Relaxed structures from a DFT study of interstitial O near the interface of amorphous HfO2 on amorphous Al2O3

They can include metastable forms and reference structures, such as a clean host or a free molecule. Learned potentials proposed many of the starting structures, and made any amorphous part.

A periodic cell (Al52Hf40O159, charge -2), relaxed in r2SCAN:
251
Lattice="11 0 0 0 11 0 0 0 23.3476" pbc="T T T"
Al 3.322 7.174 0.04
O 0.777 4.522 0.136
Hf 0.067 6.546 0.29
Hf 1.215 9.528 0.336
Hf 4.713 2.274 0.422
O 2.429 0.191 0.504
O 9.701 3.051 0.511
O 3.748 5.471 0.549
O 7.035 7.258 0.67
Hf 8.204 1.796 0.819
Hf 4.51 9.99 1.003
Hf 8.026 8.931 1.108
O 1.733 7.625 1.186
O 9.97 8.153 1.175
O 4.423 7.847 1.34
O 8.604 10.934 1.472
O 7.563 5.008 1.563
O 1.003 1.945 1.663
Hf 5.436 5.821 1.78
O 6.297 9.834 1.842
O 5.105 3.748 1.939
O 4.422 1.121 1.996
O 10.24 5.62 2.021
Hf 0.071 3.756 2.15
O 0.8 9.895 2.305
O 7.084 1.748 2.602
O 3.364 9.924 2.645
Hf 2.365 0.752 2.745
O 1.662 4.399 3.03
Hf 2.886 7.969 3.098
Hf 10.618 8.381 3.149
O 8.418 9.03 3.191
Hf 8.44 5.264 3.338
O 3.89 6.261 3.291
Hf 7.348 10.886 3.422
O 9.551 3.461 3.519
O 6.607 6.444 3.455
Hf 5.33 2.646 3.656
O 1.131 7.214 3.742
O 3.502 1.855 4.107
O 9.425 6.962 4.165
O 7.082 3.936 4.319
O 1.266 0.871 4.395
O 8.979 0.526 4.455
O 4.531 4.252 4.621
Hf 2.635 5.097 4.563
Hf 7.46 7.892 4.744
O 6.323 9.696 4.732
Hf 8.399 2.476 5.026
O 3.24 8.492 4.965
O 10.766 9.159 4.997
O 6.481 1.489 5.085
Hf 10.786 0.127 5.465
O 1.899 3.492 5.533
Hf 5.769 5.492 5.726
O 7.787 5.983 5.695
O 5.723 7.499 5.854
Hf 4.652 9.265 6.05
O 4.174 0.231 6.064
Hf 2.666 1.633 6.084
O 10.286 2.058 6.14
O 10.197 5.12 6.09
O 1.529 6.061 6.082
Hf 10.708 7.174 6.051
O 8.527 8.61 6.222
O 1.425 0.031 6.771
O 8.157 3.205 6.845
O 4.332 2.797 6.909
O 3.974 5.607 6.862
Hf 0.734 4.145 7.054
Hf 5.612 1.257 7.261
O 1.006 8.205 7.329
O 9.9 10.649 7.384
O 7.71 0.867 7.522
Hf 8.533 5.123 7.463
O 6.423 5.023 7.591
Hf 7.928 9.866 7.567
O 5.898 10.09 7.668
O 1.647 2.419 7.81
Hf 2.631 6.923 7.842
O 9.677 6.94 7.793
O 3.747 8.678 7.88
Hf 9.434 1.811 8.058
Hf 0.664 9.962 8.324
O 10.121 3.812 8.375
Hf 4.784 4.238 8.55
O 1.541 5.288 8.47
O 3.934 0.81 8.657
O 5.952 2.501 8.855
O 10.978 0.861 9.335
O 8.337 9.187 9.329
O 8.465 5.487 9.512
O 4.035 5.992 9.496
Hf 4.311 9.932 9.452
Hf 2.213 1.688 9.629
O 2.103 10.424 9.649
O 3.258 3.501 9.711
Hf 9.475 7.33 9.83
O 1.966 7.297 9.936
O 10.917 8.799 9.869
O 8.876 2.235 9.954
O 5.755 8.528 10.222
O 5.94 0.02 10.345
Hf 2.249 5.306 10.416
O 0.876 3.713 10.513
Hf 9.659 4.053 10.503
Hf 5.526 1.968 10.779
O 5.626 4.047 10.779
O 10.587 6.039 10.984
O 3.467 9.06 11.113
Hf 7.297 9.629 11.071
O 3.688 1.422 11.224
Hf 10.185 0.848 11.262
Hf 1.433 8.884 11.323
Hf 4.614 7.365 11.462
O 8.498 7.89 11.469
O 1.287 1.374 11.591
O 8.254 0.337 11.702
O 8.311 4.384 12.02
Al 6.604 4.769 11.977
O 6.371 6.504 12.044
O 10.21 2.681 12.105
O 10.918 10.116 12.092
Al 0.927 3.111 12.181
O 3.133 6.061 12.175
O 6.404 2.025 12.638
Al 2.744 1.085 12.723
Al 10.78 6.239 12.754
O 1.06 7.501 12.865
O 0.684 4.725 13.007
Al 7.647 7.37 12.999
O 7.177 9.166 13.049
O 4.613 8.255 13.236
O 2.086 10.336 13.215
Al 8.056 1.292 13.296
O 2.286 2.858 13.333
O 9.124 6.273 13.534
O 4.235 0.508 13.592
O 9.759 0.694 13.674
O 6.552 4.57 13.772
Al 2.652 6.765 13.843
Al 8.348 4.509 13.937
Al 0.29 10.632 13.856
Al 5.561 1.478 14.132
O 8.578 2.772 14.26
Al 3.541 9.825 14.268
O 6.978 0.453 14.53
Al 1.496 4.037 14.594
O 4.278 5.904 14.637
O 6.847 7.359 14.732
Al 6.844 9.661 14.711
O 0.857 1.195 14.792
Al 10.188 2.074 14.827
O 3 8.164 14.933
Al 5.333 4.577 15
Al 4.877 7.615 15.045
O 1.714 5.78 15.062
O 10.796 3.765 15.246
O 10.736 9.69 15.24
O 5.153 2.771 15.318
O 5.173 9.536 15.383
O 3.096 10.909 15.733
O 8.359 5.145 15.755
O 8.15 9.209 15.84
Al 8.219 7.282 15.914
Al 2.139 1.363 16
O 2.344 3.216 15.975
O 9.98 7.068 16.135
O 9.725 1.279 16.335
Al 10.088 4.978 16.391
Al 10.942 8.508 16.503
Al 9.228 10.525 16.453
O 5.764 4.779 16.773
Al 1.794 6.23 16.754
O 4.952 7.352 16.868
Al 4.298 10.347 16.943
Al 5.398 2.653 17.158
O 1.45 7.893 17.25
O 5.211 0.893 17.442
Al 7.543 4.681 17.37
O 7.127 2.864 17.481
O 0.403 5.435 17.461
O 7.557 6.901 17.535
O 7.992 0.26 17.612
Al 8.678 1.984 17.553
O 2.374 1.561 17.728
O 9.354 3.904 17.713
O 3.019 5.376 17.664
O 10.279 9.739 17.683
Al 2.525 3.41 17.77
Al 4.699 5.843 17.755
O 5.552 9.58 18.061
Al 6.146 7.95 18.163
O 2.93 10.082 18.163
Al 6.481 0.015 18.382
O 4.243 3.295 18.399
Al 2.115 8.664 18.693
O 1.213 3.625 19
Al 2.679 0.536 19.231
O 9.2 1.97 19.247
O 7.769 5.05 19.152
Al 0.22 5.129 19.213
O 5.426 6.614 19.214
Al 10.681 10.409 19.267
Al 8.142 6.784 19.391
O 7.472 8.507 19.412
O 0.853 0.657 19.611
Al 8.846 3.721 19.63
O 9.868 6.778 19.607
O 0.702 9.033 19.71
O 3.124 7.951 19.923
O 1.239 6.334 19.983
O 6.656 0.55 20.078
Al 1.068 2.337 20.214
O 2.811 2.029 20.259
Al 4.082 3.291 20.282
O 5.523 4.356 20.413
O 9.39 10.646 20.414
O 10.293 4.244 20.536
Al 0.101 7.603 20.524
O 3.779 10.66 20.521
Al 8.274 1.22 20.578
Al 2.802 6.347 20.808
O 7.935 3.014 21.001
Al 5.751 6.007 20.999
O 3.051 4.57 21.105
Al 4.016 8.918 21.134
O 7.359 6.853 21.199
Al 7.236 8.639 21.16
Al 5.263 0.347 21.264
O 5.051 2.227 21.462
O 5.698 9.391 21.489
Al 6.413 3.474 21.703
O 4.369 6.977 21.724
O 0.505 2.441 21.909
O 0.094 8.135 22.218
Al 9.531 10.528 22.163
O 8.465 0.912 22.338
Al 10.377 3.878 22.368
O 1.966 6.377 22.426
O 8.359 9.217 22.432
O 6.318 5.069 22.585
O 9.471 5.547 22.726
O 3.142 8.975 22.773
Al 2.542 4.583 22.882
O 0.071 10.942 22.87
O 5.175 0.359 23.04
O 2.842 2.825 23.241
Al 1.38 1.591 23.275
O 6.652 2.662 23.331
Al 7.774 5.805 23.261

A periodic cell (Al52Hf40O159), relaxed in r2SCAN:
251
Lattice="11 0 0 0 11 0 0 0 23.3476" pbc="T T T"
Al 3.322 7.18 0.038
O 0.771 4.546 0.14
Hf 0.059 6.589 0.211
Hf 1.215 9.531 0.371
Hf 4.72 2.313 0.46
O 9.691 3.108 0.516
O 7.16 7.328 0.528
O 2.437 0.196 0.551
O 3.753 5.47 0.553
Hf 8.208 1.854 0.823
Hf 4.54 10.011 0.998
O 10.096 8.275 1.133
Hf 8.102 8.98 1.111
O 1.755 7.621 1.167
O 4.445 7.838 1.347
O 8.626 0 1.483
O 7.481 5.031 1.555
O 1.003 1.964 1.683
O 6.339 9.845 1.82
Hf 5.353 5.821 1.868
O 4.426 1.163 2.022
O 5.083 3.766 1.964
O 10.207 5.688 2
Hf 0.091 3.806 2.143
O 0.894 9.872 2.37
O 7.077 1.776 2.615
O 3.444 9.951 2.658
Hf 2.359 0.746 2.772
O 1.662 4.419 3.05
Hf 2.911 8.006 3.078
Hf 10.682 8.311 3.146
O 8.46 9.039 3.179
Hf 8.433 5.276 3.304
O 3.918 6.286 3.338
Hf 7.392 10.912 3.398
O 9.554 3.498 3.506
O 6.616 6.485 3.471
Hf 5.302 2.636 3.683
O 1.204 7.17 3.701
O 3.491 1.837 4.15
O 9.418 6.952 4.183
O 7.103 3.981 4.323
O 8.983 0.573 4.481
O 1.268 0.87 4.454
O 4.516 4.231 4.625
Hf 2.601 5.171 4.621
Hf 7.455 7.932 4.738
O 6.371 9.758 4.746
Hf 8.403 2.527 5.045
O 3.204 8.556 4.952
O 10.777 9.15 4.962
O 6.471 1.553 5.136
Hf 10.775 0.098 5.478
O 1.916 3.515 5.58
Hf 5.693 5.557 5.676
O 7.72 6.06 5.778
O 5.746 7.593 5.86
O 1.29 6.044 6.041
Hf 4.628 9.286 6.035
O 4.189 0.269 6.074
Hf 2.636 1.627 6.127
O 10.02 5.066 6.114
Hf 10.496 7.171 6.088
O 10.284 2.092 6.181
O 8.589 8.598 6.222
O 3.783 5.912 6.433
O 1.412 0.011 6.83
O 8.07 3.161 6.905
O 4.353 2.814 7.024
Hf 0.61 4.116 6.998
Hf 5.651 1.235 7.214
O 0.888 8.204 7.31
O 9.892 10.619 7.391
O 7.724 0.81 7.51
O 6.244 4.991 7.542
Hf 8.396 5.096 7.488
Hf 7.912 9.824 7.578
Hf 2.519 6.957 7.656
O 5.871 10.112 7.695
O 1.573 2.42 7.836
O 3.678 8.695 7.834
O 9.573 6.905 7.857
Hf 9.421 1.782 8.08
O 10.042 3.799 8.408
O 1.48 5.319 8.386
Hf 0.624 9.936 8.363
O 3.815 0.776 8.63
Hf 4.891 3.98 8.688
O 5.983 2.292 8.988
O 4.11 5.868 9.295
O 10.955 0.8 9.373
O 8.38 9.243 9.372
Hf 4.252 9.934 9.416
O 8.349 5.47 9.538
Hf 2.181 1.65 9.618
O 3.164 3.493 9.695
O 2.09 10.342 9.746
O 2.221 7.3 9.904
Hf 9.419 7.319 9.855
O 10.978 8.664 9.905
O 8.846 2.17 9.989
O 5.777 8.442 9.999
Hf 2.156 5.214 10.275
O 5.809 10.919 10.436
O 0.767 3.744 10.518
Hf 9.57 4.038 10.502
O 5.6 3.94 10.821
Hf 4.502 7.133 10.838
Hf 5.602 1.85 10.995
O 10.532 6.024 10.971
Hf 7.216 9.585 11.059
O 3.61 8.956 11.199
Hf 10.124 0.847 11.303
O 3.702 1.452 11.262
Hf 1.492 8.9 11.345
O 8.374 7.854 11.486
O 1.252 1.421 11.582
O 8.16 0.298 11.762
O 8.23 4.399 12.016
Al 6.506 4.76 12.039
O 3.187 5.921 11.971
O 6.124 6.499 11.995
O 10.15 2.7 12.12
O 10.903 10.094 12.08
Al 0.861 3.153 12.195
Al 2.707 1.187 12.735
Al 10.739 6.245 12.734
O 1.09 7.434 12.806
O 6.343 1.993 12.854
O 0.644 4.756 13.049
Al 7.495 7.291 12.954
O 6.826 9.053 12.998
O 2.059 10.4 13.146
O 2.225 2.891 13.333
Al 8.014 1.303 13.367
O 9.078 6.293 13.529
Al 2.694 6.575 13.572
O 4.142 0.597 13.745
O 9.764 0.712 13.664
O 6.614 4.663 13.82
O 3.526 8.174 13.847
Al 0.276 10.64 13.842
Al 8.379 4.521 13.94
Al 3.459 9.955 14.228
O 8.587 2.788 14.297
O 4.366 5.87 14.389
Al 5.518 1.396 14.496
O 7.024 0.388 14.583
Al 1.51 4.038 14.641
O 6.753 7.277 14.73
Al 6.824 9.641 14.677
O 0.852 1.167 14.835
Al 4.903 7.532 14.832
Al 10.197 2.099 14.863
O 1.923 5.781 15.018
Al 5.42 4.679 15.082
O 10.768 9.622 15.2
O 5.204 2.95 15.331
O 10.8 3.798 15.287
O 5.154 9.363 15.288
O 8.206 9.151 15.656
O 8.396 5.203 15.793
O 2.884 10.594 15.78
Al 8.177 7.292 15.924
Al 2.172 1.25 16.029
O 2.362 3.136 15.966
O 9.948 7.058 16.219
O 9.66 1.221 16.307
Al 9.307 10.422 16.332
Al 10.219 5.155 16.404
O 3.969 7.107 16.361
O 5.132 0.805 16.544
Al 0.016 8.447 16.506
Al 2.225 6.216 16.75
O 5.87 4.955 16.86
Al 4.312 10.229 16.925
Al 5.456 2.428 17.044
O 1.563 7.885 17.132
Al 7.628 4.608 17.308
O 0.701 5.458 17.32
O 7.206 2.813 17.351
O 4.077 8.149 17.372
O 7.335 7.281 17.53
O 8.044 0.027 17.635
Al 8.553 1.698 17.558
O 10.32 9.703 17.627
O 2.49 1.523 17.739
Al 2.539 3.358 17.747
O 9.561 4.311 17.887
O 3.187 5.161 17.885
Al 5.747 7.93 18.099
O 5.66 9.682 18.125
O 3.015 10.149 18.259
O 4.435 3.138 18.365
Al 4.916 5.03 18.414
Al 2.266 8.634 18.589
O 1.179 3.538 18.927
Al 7.097 10.298 18.861
Al 0.2 5.053 19.018
O 7.644 5.136 19.038
O 9.15 2.077 19.147
O 5.355 6.636 19.199
Al 10.749 10.368 19.216
Al 2.68 0.531 19.293
Al 8.056 6.929 19.295
O 9.782 6.865 19.481
O 0.859 0.659 19.588
Al 8.852 3.862 19.577
O 7.639 8.797 19.589
O 0.766 8.988 19.591
O 1.177 6.256 19.932
O 3.084 7.961 19.992
O 6.767 0.5 20.153
Al 1.006 2.34 20.208
O 5.376 4.457 20.218
O 2.764 2.036 20.284
Al 4.002 3.242 20.375
Al 0.08 7.582 20.399
O 9.459 10.761 20.353
O 10.307 4.247 20.526
Al 8.33 1.341 20.572
O 3.797 10.698 20.601
Al 2.725 6.342 20.79
O 7.891 3.102 20.893
Al 5.72 6.088 20.998
O 7.311 6.916 21.043
O 3.025 4.562 21.133
Al 3.982 8.942 21.181
Al 5.316 0.342 21.284
Al 7.258 8.649 21.325
O 5.091 2.273 21.414
O 5.69 9.386 21.547
Al 6.41 3.495 21.657
O 4.352 6.985 21.749
O 0.498 2.446 21.92
O 0.075 8.106 22.116
Al 9.59 10.624 22.109
O 8.572 1.042 22.317
Al 10.388 3.9 22.353
O 6.355 5.092 22.428
O 1.958 6.381 22.423
O 8.42 9.34 22.449
O 9.451 5.554 22.704
O 3.143 8.995 22.814
Al 2.525 4.589 22.903
O 0.12 10.967 22.866
O 5.207 0.418 23.056
O 2.853 2.825 23.239
Al 1.373 1.583 23.292
O 6.656 2.719 23.3
Al 7.773 5.772 23.283

A periodic cell (Al52Hf40O159), relaxed in r2SCAN:
251
Lattice="11 0 0 0 11 0 0 0 23.3476" pbc="T T T"
Al 7.768 5.733 0.044
Al 3.277 7.174 0.055
O 0.717 4.526 0.171
Hf 0.023 6.571 0.268
Hf 4.662 2.262 0.45
Hf 1.168 9.527 0.351
O 2.389 0.193 0.534
O 9.621 3.106 0.539
O 3.721 5.465 0.565
O 7.101 7.267 0.646
Hf 8.143 1.844 0.813
Hf 4.5 9.987 1.013
Hf 8.045 8.957 1.107
O 1.705 7.634 1.204
O 10.022 8.241 1.163
O 4.404 7.832 1.355
O 8.576 10.987 1.469
O 7.457 4.978 1.639
O 0.953 1.952 1.689
O 6.297 9.826 1.839
Hf 5.345 5.805 1.859
O 4.396 1.108 2.014
O 5.034 3.737 1.953
O 10.159 5.649 2.035
Hf 0.049 3.786 2.168
O 0.822 9.922 2.343
O 7.044 1.767 2.612
O 3.378 9.926 2.674
Hf 2.321 0.734 2.755
O 1.626 4.433 3.053
Hf 2.877 7.984 3.102
Hf 10.64 8.383 3.148
O 8.438 9.055 3.183
O 3.889 6.269 3.327
Hf 8.427 5.273 3.385
Hf 7.37 10.908 3.398
O 6.568 6.463 3.514
O 9.535 3.488 3.561
Hf 5.29 2.627 3.663
O 1.14 7.222 3.737
O 3.478 1.832 4.127
O 9.421 6.988 4.179
O 1.26 0.865 4.447
O 7.069 3.948 4.359
O 8.976 0.557 4.481
O 4.517 4.228 4.598
Hf 2.622 5.13 4.609
Hf 7.468 7.935 4.739
O 6.345 9.738 4.729
O 3.228 8.473 4.992
O 10.769 9.172 4.992
O 6.466 1.518 5.123
Hf 8.396 2.5 5.061
Hf 10.774 0.116 5.493
O 1.904 3.496 5.555
Hf 5.739 5.545 5.623
O 7.781 6.016 5.698
O 5.782 7.569 5.899
O 1.38 6.051 6.047
Hf 4.654 9.27 6.03
O 4.179 0.245 6.066
Hf 2.643 1.622 6.098
O 10.098 5.095 6.104
Hf 10.593 7.189 6.058
O 10.299 2.082 6.176
O 8.578 8.61 6.222
O 3.852 5.795 6.516
O 1.435 0.024 6.824
O 4.356 2.805 6.942
O 8.129 3.185 6.908
Hf 0.669 4.138 7.012
Hf 5.664 1.228 7.164
O 0.959 8.214 7.308
O 9.926 10.626 7.425
O 7.752 0.826 7.458
O 6.33 5.029 7.508
Hf 8.466 5.122 7.466
Hf 7.94 9.836 7.578
Hf 2.598 6.954 7.665
O 5.898 10.122 7.673
O 1.632 2.44 7.832
O 9.637 6.936 7.828
O 3.722 8.706 7.85
Hf 9.444 1.789 8.074
O 10.108 3.8 8.392
O 1.503 5.354 8.409
Hf 0.687 9.94 8.363
Hf 4.886 4.057 8.543
O 3.89 0.81 8.657
O 6.017 2.377 8.855
O 4.13 5.92 9.272
O 0.038 0.832 9.366
O 8.423 9.227 9.354
Hf 4.308 9.95 9.42
O 8.434 5.486 9.519
Hf 2.235 1.685 9.622
O 3.235 3.53 9.667
Hf 9.483 7.329 9.844
O 2.156 10.355 9.751
O 2.266 7.335 9.922
O 0.028 8.693 9.913
O 8.889 2.18 9.975
O 5.809 8.479 9.984
Hf 2.214 5.245 10.287
O 5.907 10.974 10.38
Hf 9.679 4.035 10.474
O 0.867 3.742 10.55
O 5.689 4.016 10.685
Hf 5.622 1.925 10.814
Hf 4.556 7.157 10.841
O 10.632 6.035 10.959
Hf 7.278 9.608 11.042
O 3.753 1.519 11.249
O 3.672 8.977 11.243
Hf 10.239 0.832 11.287
Hf 1.557 8.895 11.354
O 8.438 7.883 11.475
O 1.331 1.431 11.607
O 8.304 0.249 11.743
Al 6.65 4.813 11.865
O 6.206 6.53 11.931
O 8.362 4.444 11.959
O 3.231 5.965 11.982
O 10.22 2.695 12.088
O 0.014 10.107 12.103
Al 0.927 3.16 12.244
O 6.508 2.028 12.629
Al 2.788 1.182 12.734
Al 10.795 6.259 12.731
O 1.148 7.444 12.828
Al 7.528 7.337 12.944
O 6.847 9.09 12.965
O 0.706 4.769 13.102
O 2.14 10.45 13.238
Al 8.154 1.313 13.294
O 2.288 2.881 13.402
O 9.12 6.329 13.492
O 4.287 0.573 13.624
O 6.655 4.6 13.637
Al 2.748 6.598 13.623
O 9.857 0.731 13.67
Al 8.431 4.543 13.884
Al 0.361 10.669 13.879
O 3.534 8.184 14.026
Al 5.66 1.497 14.126
O 8.661 2.81 14.245
Al 3.586 9.996 14.289
O 4.383 5.864 14.362
O 7.056 0.451 14.496
Al 6.829 9.689 14.64
Al 1.58 4.063 14.714
O 6.784 7.294 14.696
Al 5.402 4.552 14.802
O 0.866 1.199 14.928
Al 10.229 2.106 14.918
Al 4.911 7.497 15.012
O 1.995 5.817 15.117
O 5.241 2.808 15.22
O 10.833 9.638 15.213
O 10.887 3.78 15.347
O 5.188 9.471 15.307
O 8.235 9.17 15.581
O 8.543 5.188 15.702
O 3.057 10.813 15.792
Al 8.215 7.316 15.881
Al 2.175 1.343 16.095
O 2.446 3.204 16.075
O 9.991 7.087 16.204
O 9.59 1.204 16.311
O 6.245 5.09 16.327
Al 9.306 10.405 16.328
Al 10.29 5.183 16.389
Al 0.06 8.458 16.502
O 4.323 7.237 16.678
Al 2.28 6.249 16.873
Al 4.311 10.375 17.038
Al 5.403 2.545 17.099
O 5.223 4.436 17.109
Al 7.787 4.591 17.236
O 1.62 7.919 17.171
O 5.182 0.862 17.271
O 7.207 2.857 17.275
O 0.708 5.49 17.38
Al 8.419 1.622 17.533
O 7.344 7.233 17.471
O 10.31 9.687 17.625
O 7.953 10.939 17.59
O 2.358 1.534 17.818
Al 5.591 7.635 17.819
Al 2.448 3.385 17.892
O 9.561 4.36 17.897
O 5.485 9.372 18.031
O 3.04 5.26 18.167
O 2.919 10.078 18.235
O 4.19 3.141 18.637
Al 4.716 4.995 18.733
Al 2.074 8.66 18.713
Al 6.871 10.21 18.731
O 1.057 3.52 19.018
O 7.544 5.093 18.963
O 9.028 2.047 19.112
Al 0.075 5.051 19.053
O 5.332 6.611 19.217
Al 7.947 6.935 19.246
Al 10.62 10.349 19.238
Al 2.605 0.495 19.312
O 9.673 6.829 19.486
O 7.626 8.826 19.53
O 0.767 0.6 19.599
Al 8.726 3.824 19.579
O 0.609 8.959 19.675
O 1.023 6.228 20.033
O 3.002 7.903 19.976
O 6.651 0.412 20.092
Al 0.894 2.27 20.247
O 2.624 1.926 20.433
O 5.279 4.472 20.405
O 9.371 10.771 20.385
Al 8.193 1.285 20.531
Al 3.854 3.153 20.481
Al 10.921 7.54 20.471
O 10.148 4.225 20.56
O 3.741 10.624 20.566
O 7.729 3.043 20.844
Al 2.607 6.296 20.801
O 7.267 6.946 21.022
Al 5.701 6.12 21.084
O 2.903 4.525 21.169
Al 7.233 8.689 21.24
Al 3.945 8.871 21.169
Al 5.249 0.284 21.27
O 5.014 2.229 21.463
O 5.641 9.347 21.537
Al 6.319 3.507 21.691
O 4.286 6.981 21.757
O 0.396 2.433 21.952
Al 9.502 10.642 22.135
O 0.01 8.086 22.175
O 8.448 1.037 22.303
Al 10.32 3.897 22.373
O 6.364 5.114 22.498
O 1.909 6.373 22.469
O 8.356 9.32 22.453
O 9.415 5.56 22.747
O 3.091 8.979 22.811
Al 2.469 4.582 22.948
O 0.047 10.959 22.876
O 5.167 0.367 23.049
Al 1.315 1.579 23.293
O 6.584 2.725 23.32
O 2.796 2.818 23.266
